First-principles data

| compound | symmetry | case | functional | remark | result |
|---|---|---|---|---|---|
| Ta2C | P-3m1, No. 164 | oxygen trapped by the tantalum vacancy, O in a Ta vacancy surrounded by 5 Ta and 1 C, C host atoms displaced from ideal sites, vacancy creation included, O supplied from O2 gas, removed Ta to pure Ta | PBEsol on rescaled r2SCAN geometries | not checked against measurements | solution energy without ZPE correction 1.70 eV; E_sol incl. r2SCAN ZPE 1.73 eV |
| B1 MgO | - | Li_Mg–V_O center, charge 0, spin 1/2, about C4v symmetry, nucleus: Mg with 5 O at 2.03 to 2.09 Å, with the most spin | DFT-HSE06 | the isotropic part lacks core polarization | ²⁵Mg principal hyperfine coupling constant of smallest magnitude -14.5 MHz; ²⁵Mg HFC principal component A_ii (middle in magnitude) -14.5 MHz; largest-magnitude ²⁵Mg A-tensor eigenvalue -19.8 MHz |
| zinc-blende InP | - | V_P–H_i center, charge 0, C2v symmetry, local vibrational mode: the highest of 3, an asymmetric In-H-In stretch | DFT-r2SCAN | the cell may be too small; may depend on the cell's size and k-points | proportion of the vibrational mode's kinetic energy localised on the hydrogen of the defect 0.99; angle of the mode eigenvector to a ⟨110⟩ axis at the defect's hydrogen atom 1 degrees |
| the aqueous cleavage of the Si-Ge bond of Si(GeH3)(OH)2-GeH3 (a cluster model of SiGe) by water | - | 4 further explicit waters, in pure water, associative path | ωB97M-V/C-PCM//B3LYP-D4 | this method missed its lab check | G_rel of the reactant complex (RC) at 25 °C, with the infinitely separated reactants set to zero 17.3 kJ mol⁻¹; G_rel of the 1st TS (forming Si–O bond, 25 °C, zero at separated reactants) 59.5 kJ mol⁻¹; Gibbs free energy of the first intermediate (adduct) relative to the separated reactants at 25 °C 59.0 kJ mol⁻¹; Gibbs free energy ΔG at 25 °C of the second transition state, in which the Si–Ge bond breaks and H is transferred, referenced to infinitely separated reactants 74.6 kJ mol⁻¹; free energy of intermediate 2, with the bond cleaved and a new group on the centre, relative to the isolated reactants at 25 °C 54.8 kJ mol⁻¹; ΔG of the product complex vs. separated reactants (25 °C) -75.5 kJ mol⁻¹ |
| SiH2CH3 adsorbed on Si-terminated CoSi2(111) precovered with 5.4 Co per nm² | - | 1.12 nm² cell | RPBE//rev-vdW-DF2 | the same calculation in rev-vdW-DF2 missed its lab check on clean surfaces | E_form (ref. CH4(g), SiH4(g), H2(g)) -1.15 eV; ΔΔE_ads vs. clean surface (positive = weaker binding) -1.16 eV |
| amorphous HfO2 | - | reaction Hf-O + H2S → Hf-SH + H-O of one molecule with one Hf-O bond, at one 2.01 Å bond picked as typical, with the attacked Hf bonded to 5 O, and the leaving O to 3 Hf at angles of 104° and 137° to the bond | r2SCAN+rVV10 | a learned potential made the glass; the attacked bond doesn't fully break | calculated E_g(Γ) at the transition state 3.89 eV; calculated zone-center band gap of the reacted supercell 4.26 eV |
| C at the Ga site near the Si3N4-on-GaN polar-face interfaces | - | 3.7 Å from the Si3N4/Ga-face GaN(0001) interface (interface 1), on the GaN side | HISS | one site in one model; the same calculation in HSE06 missed its lab check | Fermi level position above the GaN VBM where the stable charge state changes between +2 and +1 1.22 eV; Fermi level position above the GaN VBM where the stable charge state changes between +1 and 0 3.02 eV |
| the aqueous cleavage of the Ta-O bond of TaO(OH)2-OTaO(OH)2 (a cluster model of Ta2O5) by H2O2 (keeping its O-O bond) | - | 3 further explicit waters, etchant at 1 mol/L, a path on which the metal first binds the new group | LC-ωPBE-D3(BJ)/SMD//B3LYP-D4 | this method missed its lab check; the change with temperature is unreliable; the metal has fewer neighbors than in many solids, so may react far more easily than its film; the metal may hold too few waters; ωB97M-V's barriers on metals are below measured ones; forms with a further bridge, which can be much lower, were left out | log₁₀(k_TST/s⁻¹) per bond (80 °C, [etchant] = 1 M) 2.0 |
| hydrogen-terminated GaN(0001) surface | - | neutral Ca atom on Ga's site, H adatoms at 0.75 per surface atom, 1.05 nm² cell | RPBE//r2SCAN+rVV10 | r2SCAN+rVV10 missed its lab check; includes a rearrangement of the surface; may include the trapping of the dopant's carrier; other bonds change too; the polar slab has an unscreened field | E_seg from atomic layer 5 to a covered surface-layer site (negative if favourable) -1.78 eV |
| cubic BN | - | Si_B–V_N center, charge 0, spin 1, about C3v symmetry, nucleus: Si with 3 N at 1.85 Å and 3 B at 2.18 Å, part of the defect and with the most spin | r2SCAN on HSE06 geometries | - | spin-up minus spin-down electron count in the atom's Voronoi cell 0.351 electrons |
| adsorbate-free Ir(111) | - | reaction RuO4 → RuO3* + O* (dissociative adsorption), 1.02 nm² surface cell | transition-state theory on RPBE//r2SCAN+rVV10 | r2SCAN+rVV10 missed its lab check on barriers; a barrierless path may exist; a lower path may exist | log₁₀ of the first-order rate constant for reaction from the adsorbed state, in s⁻¹, at 100 °C 8.8; log₁₀ of the first-order rate constant for reaction from the adsorbed state, in s⁻¹, at 200 °C 9.7; log₁₀ of the first-order rate constant for reaction from the adsorbed state, in s⁻¹, at 300 °C 10.3; log₁₀ of the first-order rate constant for reaction from the adsorbed state, in s⁻¹, at 400 °C 10.7 |
| beta-Ga2O3 | C2/m | N on O's site next to a vacancy of Ga, on the Ga site with 4 O neighbours at a mean 1.84 Å and the O site with 3 Ga neighbours at a mean 1.87 Å, net spin 1 μB at charge +1 and 2 μB at charge 0, in a metastable form at charge +1 | DD-r2SCAN | it has rearranged away from the named sites; the same atoms are lower as another defect; one charge is never the lowest (negative U); the host also self-traps holes; such values missed their lab check | vertical transition energy for radiative hole capture, initial charge state 0 0.84 eV |
| wurtzite GaN | - | In_Ga–Li_Ga center, charge -1, spin 1/2, about Cs symmetry, nucleus: Ga with 4 N at 1.93 to 1.96 Å, 1.94 Å from the atom with the most spin, mean of 2 alike | PBEsol on HSE06 geometries | the isotropic part lacks core polarization | isotropic hyperfine parameter a(⁶⁹Ga) -65.1 MHz; ⁶⁹Ga anisotropic hyperfine parameter b (A∥ = a + 2b) -1.30 MHz |
| Sr-doped t-ZrO2 (P42/nmc) with 3.12% cation substitution, 1.56% charge-compensating and 3.12% uncompensated O vacancies per O site | - | zero pressure, one Zr31SrO61 SQS | DFT-r2SCAN | the same calculation in r2SCAN+rVV10 missed its lab check; the tetragonal cell is distorted, and is tetragonal only on average; the atoms moved further after the cell was relaxed, which leaves some stress | average low-frequency dielectric constant at constant strain 39.1; smallest principal value of ε_r^S (static) 22.1; intermediate principal clamped static permittivity ε^S 38.6; ε_max^S (static, largest principal value) 56.5 |
| transition state of the gas-phase protolysis TaCp(CO)4 + N2H4 → Ta(NH2NH)(CO)4 + CpH | - | singlet reaction channel | ωB97X-D3(BJ) | - | breaking Ta–C bond length 2.73 Å; Mayer bond order for the Ta-C bond being cleaved 0.66; breaking H–N bond length 1.44 Å; Mayer bond order for the H-N bond being cleaved 0.28; length of the forming Ta–N bond 2.18 Å; MBO of the forming Ta–N bond 1.09 |
| gaseous BaC18H38N8 in the saturated vapor over solid Ba2(C9H19N4)4 (C9H19N4 has SMILES CC(=CC(C)=NN(C)C)[N-]N(C)C) | - | molecular crystal in the P-1 structure, primitive cell of 1 formula unit | r2SCAN-D4//rev-vdW-DF2 | the same calculation in rev-vdW-DF2 missed its lab check on differences between like compounds; melting and decomposition are ignored; this method overstates metal-organics' vapor pressures, on average over tenfold; a very soft mode may overstate the entropy and pressure | vapour-phase mole fraction at the temperature where the vapour pressure reaches 1 Torr 1 |